DFT results

r2SCAN meta-GGA gives Ge(N) in hafnium nitride (No. 225) (Δμ_i ≤ 0 and vacancy E_f ≥ 0 as the only bounds on the rich limits, no limits from other compounds) (remark: not checked against measurements) a solution energy (Hf-rich, Ge from bulk Ge) of 3.01 eV and a solution energy (N-rich, Ge from bulk Ge) of 3.90 eV.
RPBE on r2SCAN geometries gives interstitial Ir in Ti2AlN (P63/mmc) (remark: not checked against measurements) a solution energy (against bulk Ir) of 0.75 eV.
PBEsol on r2SCAN geometries predicts that Sn(Hf) in hafnium diboride (No. 191) (remark: not checked against measurements; may not be converged with the cell's size) has a solution energy (against bulk Sn and bulk Hf) of 7.06 eV.
r2SCAN meta-GGA gives Be on N's site in VN (P-6m2) (remark: not checked against measurements; a structure wasn't relaxed in its final electronic state) a solution energy (against bulk Be and N2) of 6.87 eV.